MACE-MPA-0 (machine-learned potential) gives ZnS in P3m1, trigonal (biaxial ε∥ = -2.4%, (0001) plane) a strain energy Es of 11.42 meV atom⁻¹ and a direction-averaged in-plane stress σip (positive for tension) of -3.914 GPa.
DFT (PBE) gives Cu2MnGeS4 in Pmn21 a net magnetization of 0.6 μ_B/atom.
DFT (PBEsol) predicts that marcasite-type RuAs₂ in Pnnm, orthorhombic (P = 16 GPa) (remark: without LO-TO splitting) has a highest Γ-point phonon frequency of 339 cm^-1.
DFT (PBE) gives In₃Ga₂AlN₆ in P3m1, trigonal (remark: doubtful: the gap is so narrow that the bands may be inverted) a harmonic mean of the directional hole effective masses of 0.266 m_0.
DFT (PBE) predicts that Al₂PAs in Cm, monoclinic has a mean Al-site bond distance (CN = 4) of 2.433 Å.
PET-OMAD-S (machine-learned potential) predicts that AuPdIn in F4̄3m, cubic (remark: without LO-TO splitting) has a highest Γ-point phonon frequency of 161 cm^-1.
DFT (r2SCAN) gives CoAl in Pmm2, orthorhombic (relaxed from Pm) (remark: doubtful: it includes the strain energy of another functional's geometry) a ΔE (vs. Pmm2 phase) of -0.69 meV atom⁻¹.
Measurements on unstrained GaSe (hexagonal, P63/mmc) find a static permittivity of 10.6 (in the basal plane). PBE+D3(BJ) gives beta-GaSe (under +1.12% shear between [11̄00] and [0001]) (remark: doubtful) a static dielectric constant ε0 of 10.
DFT (r2SCAN) predicts that HfTiZr₂O₈ in I4̄2m, tetragonal has a static dielectric constant ε0 of 36.
MACE-MPA-0 (machine-learned potential) gives WTaGe₂Si₂ in P4/mmm, tetragonal a mean atomic volume of 15 Å³/atom.
In the lab, unstrained HfSiO4 (amorphous) shows a band gap of 6.0 eV. HSE06@PBE gives HfSiO₄ in Fmmm, orthorhombic (-2.4% uniaxial deformation along [010]) a calculated bandgap energy of 5.9 eV.
PET-OMAD-S (machine-learned potential) gives fluorite-type GeO₂ (P = 6 GPa) an enthalpy difference with respect to the P6222 structure of 234.1 meV atom⁻¹.